First-principles data

Task: estimate the r²SCAN shifted to the HSE06 gap result for K5BiO5 (C2, no. 5).
Answer: n_b(589 nm) 1.77, refractive index at 589 nm in a direction 22° from the a axis 1.87 and principal index of refraction at λ = 589 nm with vibration direction 42° from c 1.91

Task: estimate the r²SCAN+rVV10 result for C11H12O2 (P-1, no. 2).
Answer: number of electrons in occupied 2p states per C atom 2.8, VBM-referenced center of mass of the occupied C 2p partial DOS -4.38 eV, number of electrons in occupied 1s states per H atom 0.7, VBM-referenced center of mass of the occupied H 1s partial DOS -4.95 eV, number of electrons in occupied 2p states per O atom 4.7 and VBM-referenced center of mass of the occupied O 2p partial DOS -4.31 eV